First-principles data

1. ThSi in Fm-3m: r²SCAN+rVV10 bulk elastic modulus 92 GPa